Relaxed structures from a DFT study of interstitial Li at the B core of the 30° Shockley partial in BAs (F-43m)

They can include metastable forms and reference structures, such as a clean host or a free molecule. Learned potentials proposed many of the starting structures, and made any amorphous part.

The defect in the dipole's cell (As288B288Li, charge +3), relaxed in r2SCAN:
577
Lattice="18.0959 -16.6167 0.8433 17.1672 16.6167 -0.6945 0 0 13.5337" pbc="T T T"
As 10.553 7.947 -0.265
B 12.527 8.632 -0.168
B 24.257 8.638 -0.213
B 14.575 3.106 -0.055
As 14.523 5.179 -0.114
As 20.394 5.181 -0.095
B 16.479 5.865 -0.093
B 22.334 5.877 -0.139
As 16.462 7.939 -0.107
As 22.315 7.939 -0.149
B 18.417 8.625 -0.103
As 12.548 10.716 -0.147
As 18.424 10.698 -0.08
B 14.523 11.397 -0.087
B 20.375 11.384 -0.1
As 18.504 2.416 -0.02
B 20.44 3.111 -0.046
As 14.578 13.473 -0.014
As 20.402 13.456 -0.043
B 16.549 14.169 0.004
As 16.659 -0.35 0.09
B 12.797 0.334 0.08
B 18.59 0.343 0.069
B 22.649 -2.408 0.231
As 10.904 -0.384 0.154
B 10.938 -2.47 0.258
As 24.703 -5.863 0.384
B 9.05 -5.301 0.401
As 9.05 -3.28 0.397
As 7.088 -5.935 0.497
B 26.682 -5.168 0.477
As 26.666 -3.068 0.462
B 5.175 -2.472 0.605
As 5.228 -0.369 0.74
B 28.724 -2.391 0.791
B 3.344 0.355 0.826
As 34.782 -0.353 0.972
B 32.865 0.357 1.023
As 3.549 2.438 1.01
B 5.552 3.113 1.084
As 28.903 -0.284 1.203
As 5.595 5.192 1.161
B 29.118 3.184 1.298
As 29.141 5.236 1.326
B 7.58 5.854 1.324
B 25.252 5.912 1.443
As 25.238 7.961 1.45
B 9.566 8.653 1.395
As 9.646 2.367 1.501
As 27.183 2.524 1.489
As 11.562 5.171 1.497
As 23.319 5.197 1.54
As 13.515 7.945 1.54
As 21.43 2.424 1.646
B 11.606 3.092 1.567
B 23.357 3.13 1.584
As 17.466 5.177 1.609
B 13.526 5.865 1.559
B 19.413 5.865 1.597
As 19.393 7.935 1.585
B 15.479 8.629 1.581
B 21.34 8.622 1.554
As 15.494 10.706 1.607
As 21.339 10.686 1.573
B 17.456 11.393 1.621
As 8.093 -0.562 1.746
B 21.526 0.352 1.733
As 15.571 2.415 1.662
B 17.516 3.105 1.66
As 17.501 13.469 1.687
B 19.457 14.164 1.674
B 17.754 -13.472 1.846
As 13.744 -0.359 1.806
As 19.594 -0.347 1.764
As 25.393 -0.3 1.756
B 9.903 0.315 1.812
B 15.675 0.342 1.773
As 15.798 -14.169 1.859
As 17.802 -11.398 1.912
B 19.763 -10.712 1.928
B 15.868 -7.945 1.95
As 15.85 -5.875 1.938
B 17.797 -5.185 1.927
As 17.749 -3.112 1.877
B 13.837 -2.432 1.889
B 19.694 -2.42 1.875
B 13.917 -10.698 1.961
As 13.921 -8.634 1.98
As 19.78 -8.635 1.955
B 21.744 -7.951 1.997
As 21.736 -5.871 1.979
B 11.945 -5.21 1.993
B 23.699 -5.177 2.042
As 11.911 -3.142 1.952
As 23.656 -3.097 1.974
B 25.608 -2.365 2.044
As 25.694 -8.663 2.144
B 10.023 -7.98 2.079
As 10.014 -5.93 2.086
B 8.068 -2.568 2.079
As 27.68 -5.865 2.217
B 6.116 -5.253 2.211
As 6.128 -3.2 2.249
B 27.165 0.573 2.182
B 29.665 -5.2 2.377
B 6.346 0.319 2.409
As 29.716 -3.119 2.466
B 31.716 -2.44 2.527
As 2.388 -0.358 2.501
B 0.47 0.353 2.551
As 31.92 -0.354 2.703
B 30.052 0.366 2.818
As 6.555 2.388 2.77
As 30.088 2.465 2.937
B 28.17 5.922 3.037
B 8.577 3.029 3.096
B 26.209 3.286 3.141
As 8.577 5.138 3.06
As 26.207 5.291 3.132
As 10.553 7.949 3.121
B 10.552 5.851 3.154
B 22.341 5.875 3.243
As 22.318 7.939 3.233
B 12.526 8.635 3.217
B 24.265 8.628 3.17
As 12.544 10.721 3.241
As 12.616 2.403 3.307
As 24.324 2.46 3.278
B 14.57 3.103 3.33
B 20.448 3.109 3.336
As 14.521 5.178 3.27
As 20.399 5.18 3.288
B 16.477 5.865 3.291
As 16.461 7.939 3.276
B 18.417 8.626 3.279
As 18.427 10.7 3.303
B 14.519 11.398 3.3
B 20.38 11.387 3.282
As 20.417 13.461 3.337
B 18.61 0.343 3.448
B 24.359 0.371 3.394
As 18.51 2.417 3.363
As 14.57 13.475 3.377
B 16.541 14.169 3.394
As 18.707 -14.173 3.529
As 16.676 -0.349 3.47
As 22.473 -0.337 3.46
B 12.738 0.334 3.484
B 14.856 -13.461 3.577
B 20.68 -13.475 3.551
As 14.885 -11.391 3.634
As 20.736 -11.401 3.622
B 16.834 -10.705 3.613
As 16.845 -8.632 3.638
B 18.799 -7.946 3.642
As 18.784 -5.872 3.629
B 14.869 -5.19 3.63
As 14.825 -3.119 3.583
As 20.69 -3.112 3.593
B 10.924 -2.457 3.645
B 16.761 -2.423 3.557
B 22.637 -2.407 3.618
As 10.806 -0.391 3.558
B 22.711 -10.722 3.683
As 11.004 -8.649 3.746
As 22.733 -8.638 3.705
B 12.945 -7.95 3.683
As 12.93 -5.887 3.674
B 20.739 -5.185 3.651
B 24.707 -7.953 3.801
As 24.712 -5.857 3.767
B 9.026 -5.237 3.79
As 9.012 -3.17 3.789
As 26.702 -3.037 3.81
As 7.086 -5.931 3.881
B 26.688 -5.142 3.857
B 5.205 -2.476 3.986
B 27.228 0.564 4.008
B 28.736 -2.391 4.141
As 5.344 -0.388 4.098
B 3.417 0.345 4.181
As 34.758 -0.353 4.382
As 28.987 -0.318 4.43
B 32.836 0.355 4.438
As 3.562 2.432 4.385
B 5.559 3.107 4.456
As 5.6 5.19 4.539
B 29.135 3.196 4.649
As 27.214 2.515 4.72
As 29.146 5.242 4.7
B 7.583 5.854 4.705
B 9.565 8.66 4.778
As 9.62 2.357 4.891
As 11.556 5.165 4.882
As 23.316 5.198 4.931
B 13.523 5.861 4.942
B 25.25 5.915 4.855
As 13.514 7.942 4.923
As 25.237 7.963 4.853
B 21.339 8.62 4.936
As 25.524 -0.281 5.011
As 15.574 2.415 5.042
As 21.427 2.424 5.037
B 11.593 3.082 4.952
B 17.518 3.105 5.041
B 23.353 3.131 4.973
As 17.466 5.178 4.991
B 19.413 5.865 4.979
As 19.392 7.935 4.967
B 15.479 8.626 4.964
As 15.496 10.703 4.989
As 21.336 10.683 4.958
B 17.458 11.392 5.003
B 15.685 0.342 5.142
B 21.511 0.35 5.138
As 17.506 13.467 5.066
B 19.463 14.163 5.052
B 17.75 -13.471 5.236
As 13.761 -0.358 5.17
As 19.585 -0.347 5.165
B 9.796 0.303 5.25
As 15.792 -14.169 5.251
As 17.8 -11.397 5.298
B 13.92 -10.694 5.341
B 19.762 -10.709 5.313
As 19.781 -8.632 5.339
B 15.868 -7.943 5.334
As 15.85 -5.874 5.323
B 17.797 -5.185 5.312
As 11.915 -3.142 5.328
As 17.748 -3.112 5.262
As 23.678 -3.082 5.347
B 13.84 -2.432 5.267
B 19.691 -2.42 5.261
As 13.922 -8.631 5.364
B 21.747 -7.946 5.381
As 10.015 -5.931 5.449
As 21.741 -5.865 5.361
B 11.947 -5.211 5.37
B 23.707 -5.167 5.422
B 25.643 -2.345 5.391
As 25.695 -8.662 5.526
B 10.023 -7.98 5.451
B 8.042 -2.562 5.546
As 27.675 -5.855 5.598
B 6.111 -5.258 5.599
As 6.114 -3.208 5.649
B 29.657 -5.19 5.766
As 29.697 -3.105 5.849
B 31.692 -2.433 5.916
As 8.034 -0.558 5.911
As 2.42 -0.358 5.861
B 6.233 0.338 5.85
B 0.503 0.353 5.915
As 31.813 -0.34 6.112
B 29.862 0.388 6.201
As 6.529 2.4 6.165
As 30.036 2.47 6.321
As 8.572 5.141 6.446
B 28.175 5.913 6.418
B 8.566 3.035 6.484
B 26.27 3.118 6.511
As 26.242 5.202 6.509
B 10.55 5.852 6.538
As 10.552 7.949 6.502
B 22.334 5.878 6.626
As 22.315 7.94 6.617
B 12.526 8.634 6.599
B 24.257 8.638 6.554
As 12.546 10.718 6.619
B 24.508 0.384 6.732
As 12.626 2.405 6.686
As 18.504 2.416 6.747
As 24.347 2.444 6.651
B 14.575 3.106 6.712
B 20.44 3.111 6.719
As 14.523 5.179 6.653
As 20.394 5.181 6.672
B 16.479 5.865 6.674
As 16.462 7.939 6.66
B 18.417 8.625 6.663
As 18.424 10.698 6.687
B 14.522 11.397 6.679
B 20.375 11.384 6.667
As 14.575 13.474 6.749
As 20.402 13.456 6.724
As 22.554 -0.336 6.818
B 12.797 0.334 6.847
B 18.589 0.343 6.834
B 16.548 14.169 6.77
As 18.719 -14.172 6.908
B 20.689 -13.477 6.929
B 16.755 -2.423 6.941
As 10.903 -0.384 6.921
As 16.658 -0.35 6.856
B 14.829 -13.468 6.963
As 14.876 -11.395 7.018
As 20.74 -11.402 7.002
B 16.829 -10.708 6.997
As 16.843 -8.633 7.021
B 18.799 -7.946 7.026
As 18.786 -5.87 7.012
B 14.865 -5.19 7.014
B 20.743 -5.182 7.033
As 14.819 -3.118 6.967
As 20.699 -3.106 6.972
B 10.938 -2.47 7.025
B 22.653 -2.406 6.993
B 22.714 -10.725 7.064
As 10.997 -8.648 7.13
As 22.735 -8.639 7.087
B 12.942 -7.952 7.067
As 12.924 -5.888 7.058
As 24.71 -5.854 7.149
B 24.707 -7.952 7.184
B 9.05 -5.301 7.168
B 26.682 -5.132 7.241
As 9.05 -3.28 7.164
As 26.688 -3.019 7.19
As 7.088 -5.935 7.263
B 5.175 -2.472 7.372
B 28.708 -2.376 7.54
As 5.228 -0.369 7.507
B 3.345 0.355 7.593
As 34.783 -0.353 7.736
B 32.867 0.357 7.782
As 3.549 2.438 7.777
As 28.853 -0.295 7.912
B 5.552 3.114 7.851
As 5.596 5.193 7.927
B 29.116 3.191 8.059
As 29.14 5.24 8.091
B 7.58 5.856 8.09
B 25.251 5.913 8.209
As 25.238 7.962 8.217
B 9.565 8.659 8.16
As 9.646 2.367 8.268
As 27.184 2.524 8.253
B 11.605 3.092 8.333
B 23.355 3.133 8.343
As 11.562 5.171 8.263
As 23.318 5.199 8.304
B 13.526 5.865 8.325
As 13.515 7.945 8.306
B 15.479 8.629 8.347
B 21.34 8.622 8.321
As 21.339 10.686 8.34
As 15.571 2.415 8.429
As 21.429 2.425 8.41
B 17.516 3.105 8.427
As 17.466 5.177 8.375
B 19.413 5.865 8.364
As 19.393 7.935 8.351
As 15.494 10.707 8.373
B 17.456 11.393 8.388
B 19.456 14.164 8.441
As 8.093 -0.562 8.514
As 19.593 -0.346 8.527
As 25.399 -0.293 8.505
B 15.675 0.342 8.54
B 21.525 0.352 8.49
As 17.5 13.47 8.453
As 15.8 -14.168 8.623
B 17.755 -13.471 8.612
As 17.749 -3.111 8.643
B 19.694 -2.42 8.639
As 13.744 -0.359 8.573
B 9.903 0.315 8.579
As 17.802 -11.398 8.678
B 13.917 -10.697 8.727
B 19.763 -10.711 8.695
As 13.921 -8.633 8.747
As 19.781 -8.634 8.721
B 15.868 -7.944 8.716
As 15.85 -5.874 8.705
As 21.738 -5.869 8.744
B 17.798 -5.184 8.694
As 11.911 -3.141 8.719
As 23.663 -3.093 8.733
B 13.837 -2.432 8.656
B 10.023 -7.979 8.846
B 21.745 -7.949 8.763
B 11.945 -5.21 8.76
B 23.7 -5.173 8.806
B 8.068 -2.568 8.846
B 25.614 -2.355 8.784
As 25.694 -8.661 8.909
As 10.013 -5.929 8.853
B 27.169 0.568 8.935
As 27.678 -5.857 8.975
B 6.116 -5.253 8.978
As 6.128 -3.2 9.016
B 29.663 -5.197 9.143
As 29.711 -3.116 9.214
B 6.346 0.32 9.177
B 31.712 -2.44 9.291
As 2.388 -0.358 9.267
B 0.469 0.353 9.316
As 31.92 -0.354 9.456
B 30.05 0.373 9.501
As 6.555 2.388 9.537
As 30.09 2.469 9.689
As 8.577 5.139 9.826
B 28.17 5.923 9.804
B 8.576 3.029 9.863
B 26.208 3.287 9.903
As 26.207 5.292 9.899
B 10.552 5.851 9.92
As 10.553 7.949 9.885
B 24.265 8.628 9.937
As 24.319 2.472 10.038
As 14.521 5.177 10.037
B 22.341 5.875 10.009
As 16.461 7.939 10.043
As 22.318 7.939 10
B 12.526 8.634 9.984
B 18.417 8.626 10.046
As 12.544 10.721 10.005
B 20.38 11.387 10.049
B 24.339 0.387 10.116
As 12.616 2.403 10.074
As 18.51 2.417 10.129
B 14.57 3.103 10.097
B 20.447 3.109 10.101
As 20.399 5.18 10.055
B 16.477 5.865 10.058
As 18.427 10.7 10.069
B 14.519 11.398 10.067
As 14.569 13.476 10.14
As 20.417 13.461 10.104
As 16.677 -0.349 10.236
As 22.461 -0.335 10.219
B 18.61 0.343 10.213
B 16.54 14.169 10.16
As 18.707 -14.172 10.295
B 14.857 -13.459 10.34
B 20.68 -13.475 10.318
As 14.825 -3.119 10.35
B 16.761 -2.423 10.323
As 10.806 -0.391 10.325
B 12.738 0.334 10.251
As 14.885 -11.39 10.399
As 20.736 -11.401 10.388
B 16.835 -10.705 10.379
B 22.711 -10.722 10.45
As 16.845 -8.632 10.404
B 12.945 -7.95 10.45
B 18.799 -7.946 10.408
As 12.93 -5.887 10.44
As 18.784 -5.872 10.395
B 14.869 -5.19 10.396
B 20.739 -5.185 10.416
As 20.689 -3.112 10.357
B 10.924 -2.458 10.412
B 22.636 -2.406 10.376
As 11.004 -8.649 10.514
As 22.734 -8.638 10.471
As 24.711 -5.856 10.531
B 24.707 -7.953 10.567
As 7.086 -5.931 10.648
B 9.026 -5.237 10.558
B 26.689 -5.143 10.622
As 9.012 -3.17 10.556
As 26.697 -3.035 10.56
B 5.204 -2.476 10.753
B 27.235 0.569 10.76
B 28.744 -2.394 10.9
As 5.343 -0.388 10.865
B 3.416 0.345 10.948
As 34.756 -0.353 11.146
As 29.042 -0.299 11.134
B 32.833 0.357 11.197
As 3.562 2.432 11.152
B 5.559 3.107 11.223
As 5.599 5.189 11.305
B 29.137 3.192 11.411
As 27.213 2.518 11.484
As 29.147 5.24 11.465
B 7.582 5.853 11.471
B 9.565 8.655 11.544
As 11.556 5.165 11.648
B 25.25 5.915 11.622
As 25.237 7.963 11.62
As 9.62 2.357 11.658
B 11.593 3.082 11.719
B 23.35 3.132 11.74
As 23.316 5.199 11.699
B 13.523 5.861 11.709
B 19.414 5.865 11.746
As 13.514 7.941 11.689
As 19.392 7.934 11.734
B 15.479 8.626 11.731
B 21.339 8.62 11.704
As 21.336 10.683 11.725
As 25.444 -0.266 11.751
As 15.574 2.415 11.809
As 21.425 2.425 11.804
B 17.518 3.105 11.808
As 17.466 5.178 11.758
As 15.496 10.704 11.755
B 17.458 11.392 11.77
As 17.506 13.468 11.833
B 19.463 14.164 11.819
As 13.762 -0.358 11.937
As 19.583 -0.347 11.931
B 15.686 0.342 11.909
B 21.508 0.351 11.904
As 15.791 -14.169 12.016
B 17.75 -13.471 12.002
As 17.747 -3.112 12.029
B 13.84 -2.432 12.034
B 19.691 -2.421 12.027
B 9.796 0.303 12.016
As 17.799 -11.398 12.064
B 13.921 -10.695 12.107
B 19.761 -10.71 12.08
As 13.922 -8.632 12.13
As 19.781 -8.633 12.105
B 15.868 -7.944 12.101
B 21.746 -7.948 12.147
As 15.85 -5.874 12.09
As 21.738 -5.868 12.128
B 11.947 -5.211 12.137
B 17.797 -5.185 12.079
As 11.915 -3.143 12.095
As 23.661 -3.088 12.114
B 25.615 -2.357 12.141
B 10.023 -7.981 12.219
As 10.015 -5.932 12.217
B 23.705 -5.172 12.188
As 25.694 -8.663 12.292
B 8.042 -2.562 12.313
As 27.676 -5.861 12.36
B 6.111 -5.258 12.366
As 6.114 -3.208 12.415
B 29.657 -5.197 12.532
As 29.707 -3.112 12.615
As 2.418 -0.358 12.628
B 6.233 0.337 12.617
B 31.699 -2.433 12.685
As 8.034 -0.558 12.678
B 0.499 0.354 12.682
Li 27.483 -0.96 12.854
As 31.824 -0.342 12.878
As 6.529 2.399 12.931
B 29.882 0.389 12.967
As 30.039 2.472 13.087
As 8.572 5.14 13.213
B 28.176 5.908 13.186
B 8.566 3.035 13.251
B 26.269 3.115 13.28
As 26.241 5.2 13.276
B 10.55 5.851 13.304
As 24.343 2.446 13.422
B 24.487 0.385 13.514
As 12.626 2.405 13.453
As 22.541 -0.338 13.591
As 18.717 -14.172 13.675
B 14.832 -13.469 13.729
B 20.688 -13.478 13.696
As 14.819 -3.119 13.734
As 20.695 -3.108 13.74
B 16.756 -2.423 13.708
As 14.876 -11.395 13.785
As 20.739 -11.403 13.769
B 16.83 -10.709 13.764
B 22.713 -10.727 13.831
As 16.843 -8.634 13.788
B 12.942 -7.954 13.833
B 18.798 -7.947 13.792
As 12.924 -5.888 13.825
As 18.785 -5.871 13.779
B 14.865 -5.19 13.781
B 20.742 -5.184 13.8
As 10.998 -8.65 13.897
As 22.733 -8.642 13.854
B 24.706 -7.958 13.951
